DFT results

Within RPBE//rev-vdW-DF2, the reaction Ru(dmpd)2* → Ru(CH3C(CH2)CHC(CH2)CH2)(dmpd)* + H* on Ru(10-15) precovered with 5.9 O per nm² (1.69 nm² cell, dmpd: 2,4-dimethylpentadienyl) (remark: the layer rearranges into a higher form than its reference, and a lower one may exist; the search may have missed a lower arrangement of the layer) is found to have an energy of the activated complex relative to the reactant in the gas phase of 1.54 eV.
Within r2SCAN+rVV10//rev-vdW-DF2, *HCHO → *HCO + *H on CO*-precovered Rh(111), 9.9 CO* nm⁻² (surface cell area 1.01 nm²) (remark: the same calculation in rev-vdW-DF2 missed its lab check on clean surfaces' barriers; the barrier may be too high, as the path starts above the reactants' lowest state; any barrier to entering the layer is left out; the slab's lower magnetic state isn't used) is found to have an energy of the activated complex relative to the reactant in the gas phase of -0.56 eV.